DFT results

Ca$_2$Cu$_3$Si [Cm, no. 8], (001) slab, outermost layer Ca, subsurface Cu and Cu by r2SCAN meta-GGA → work function Φ 2.79 eV
LuV$_{0.625}$Ni$_{0.375}$O$_3$ [Pnma, no. 62], random substitutional alloy by HSE06 hybrid DFT → theoretical band gap 1.48 eV
wurtz-stannite Li$_2$CdSiS$_4$, Ni dopant on a Li site (Ni$_\text{Li}$) by r2SCAN with HSE06 band edges (remark: further charges may be stable) → trap level E$_t$ − E$_v$ (+1/+2) 0.04 eV, trap depth E$_c$ − E$_t$ (+1/+2) 3.83 eV, trap level E$_t$ − E$_v$ (0/+1) 1.88 eV, trap depth E$_c$ − E$_t$ (0/+1) 1.98 eV, trap level E$_t$ − E$_v$ (-1/0) 3.45 eV, trap depth E$_c$ − E$_t$ (-1/0) 0.42 eV
schafarzikite-type MgSb$_2$O$_4$, Cl dopant on an O site (Cl$_\text{O}$), 8h site at (0.13, 0.4, 0) by r2SCAN with HSE06 band edges (remark: further charges may be stable) → number of singly occupied orbitals in the +1 charge state 0.00, number of singly occupied orbitals in the 0 charge state 1
HgCdO2 [C2/m], (31-1) surface, ending in O over HgCd by r2SCAN meta-GGA → directionally averaged tensile surface stress 0.2 N/m
YPt$_2$B [P6$_2$22, no. 180], migration of the Pt vacancy, path: the easiest by r2SCAN on a learned potential's paths → migration energy ΔE$_m$ 1.79 eV
Sr2Ag2NiO2Se2 [I4/mmm], (001) surface, ending in half a plane of Ag over Se, from the bulk band edges by r2SCAN meta-GGA → ionization potential (IP) 5.35 eV
SrCoRuO$_6$ [P312, no. 149], (11$\bar{2}$2) slab, outermost layer O, subsurface 2 O by r2SCAN+U → directionally averaged tensile surface stress 0.7 N/m
Ta$_2$Pd$_3$Se$_8$ [Pbam, no. 55], Ta vacancy (V$_\text{Ta}$) by r2SCAN with HSE06 band edges → number of singly occupied orbitals in the +1 charge state 0.00, number of singly occupied orbitals in the 0 charge state 1, number of singly occupied orbitals in the -1 charge state 0.00
chalcopyrite BeSnAs2 [I-42d], As vacancy, in the growth that favours it most by r2SCAN with HSE06 band edges → formation energy in the +1 charge state with the Fermi level at the valence band maximum 1.35 eV, formation energy in the 0 charge state with the Fermi level at the valence band maximum 1.65 eV, formation energy in the -1 charge state with the Fermi level at the valence band maximum 2.37 eV
Ba0.75Sr0.25MoO4 [I41/a], random alloy by HSE06 hybrid DFT → conduction band edge near k = (0.38, 0.36, 1) relative to the VBM 5.64 eV
HfZrO$_4$ (HZO) [Pc, no. 7], Al-Ti pair (Al$_\text{Zr}$–Ti$_\text{Hf}$), alloy in an ordered configuration by PBE0 → trap level E$_t$ − E$_v$ (-1/0) 1.35 eV, trap level E$_t$ − E$_v$ (-2/-1) 4.34 eV, trap level E$_t$ − E$_v$ (-3/-2) 5.59 eV
La$_4$Cu$_3$MoO$_{12}$ [P2$_1$/m, no. 11], (100) slab, outermost layer 4 O, subsurface 2 Cu by r2SCAN meta-GGA → position of filled surface states above the valence band edge 0.21 eV, directionally averaged tensile surface stress 0.8 N/m
YAgSn$_2$Se$_4$ [P2/m, no. 10], (001) slab, outermost layer half a plane of Sn, subsurface 2 Se by r2SCAN+rVV10 → directionally averaged tensile surface stress 0.4 N/m
TmCd$_2$ [P6/mmm, no. 191], (10$\bar{1}$0) slab, outermost layer Cd, subsurface Tm by r2SCAN meta-GGA → work function Φ 4.44 eV
C$_{16}$H$_{15}$NO$_3$S$_2$ [P$\bar{1}$, no. 2], O vacancy (V$_\text{O}$), 2i site at (0.31, 0.59, 0.28), in equilibrium with the host's decomposition products by r2SCAN+rVV10 with HSE06 band edges → formation energy in the 0 charge state with the Fermi level at the valence band maximum -0.02 eV, formation energy in the -1 charge state with the Fermi level at the valence band maximum 2.85 eV, formation energy in the -2 charge state with the Fermi level at the valence band maximum 6.23 eV
ZrTiN$_2$ [R$\bar{3}$m, no. 166], (10$\bar{1}$1) slab, outermost layer half a plane of Ti, subsurface N by r2SCAN meta-GGA → work function Φ 3.30 eV
Ba6SrZr(BO3)6 [R-3], (02-21) surface, ending in 2 O over B, from the bulk band edges by HSE06 hybrid DFT → CBM depth below vacuum 0.75 eV
BaSnS2 [P21/c], (001) surface, ending in S over Sn by r2SCAN+rVV10 → theoretical band gap at the surface 1.32 eV
SrV4O10 [P-1], (010) surface, ending in VO2 over O, from the bulk band edges by r2SCAN+U → ionization potential (IP) 5.81 eV
Ti$_2$OF$_5$ [I4/mmm, no. 139] by r2SCAN meta-GGA → volume magnetization μ$_{0M}$ 0.10 T, spin polarization at the Fermi level 100 %
Y$_2$BiGaS$_6$ [P2$_1$/m, no. 11], (20$\bar{1}$) slab, outermost layer S, subsurface Bi, from the bulk band edges by HSE06 hybrid DFT → CBM depth below vacuum 4.12 eV
NbAs (niobium arsenide) [P$\bar{6}$m2, no. 187], (0001) slab, outermost layer half a plane of As, subsurface Nb by r2SCAN meta-GGA → change in distance of the outermost As atoms from the slab midplane on relaxation -0.11 Å
In$_3$AlSb$_4$ [I$\bar{4}$2m, no. 121], (101) slab, outermost layer Sb, subsurface In, from the bulk band edges by HSE06 hybrid DFT → ionization potential (IP) 4.69 eV
HgZn$_3$S$_4$ [Pmn2$_1$, no. 31], (100) slab, outermost layer S, subsurface 2 Zn, from the bulk band edges by r2SCAN meta-GGA → ionization potential (IP) 6.17 eV
Y$_3$SnC [Pm$\bar{3}$m, no. 221], (111) slab, outermost layer half a plane of C, subsurface Y$_3$Sn by r2SCAN meta-GGA → change in distance of the outermost C atoms from the slab midplane on relaxation -0.38 Å
barium hexafluorostannate [R-3], Sn on the Ba site (Sn_Ba), at the chemical potential limit most favorable to the defect by r2SCAN with HSE06 band edges (remark: further charges may be stable) → ΔH$_f$ (E$_F$ = E$_{VBM}$ + E$_g$/2) 0.33 eV
AgMg$_2$GaTe$_4$ [I$\bar{4}$2m, no. 121], (110) slab, outermost layer AgGaTe$_2$, subsurface Te, from the bulk band edges by r2SCAN+rVV10 → CBM depth below vacuum 3.93 eV
half-Heusler MgNiSb, (100) slab, outermost layer Ni, subsurface MgSb by r2SCAN meta-GGA → work function Φ 4.03 eV
Zn3V4(PO4)6 [P-1], (001) surface, ending in O over V, O and P by r2SCAN+U → position of filled surface states above the valence band edge 0.32 eV, directionally averaged tensile surface stress 0.2 N/m
Cu2Ga2TeS3 [C2], Ga vacancy by HSE06 hybrid DFT → trap level E$_t$ − E$_v$ (-2/-1) 0.66 eV, trap depth E$_c$ − E$_t$ (-2/-1) 1.11 eV, trap level E$_t$ − E$_v$ (-3/-2) 1.25 eV, trap depth E$_c$ − E$_t$ (-3/-2) 0.52 eV
La$_8$SnBi$_5$ [I$\bar{4}$, no. 82], (101) slab, outermost layer LaBi, subsurface 2 La and, on the other side, outermost layer Bi, subsurface La, Bi and 2 La by r2SCAN+rVV10 → mean specific surface energy 0.97 J/m², mean tensile surface stress τ (in-plane average) 0.4 N/m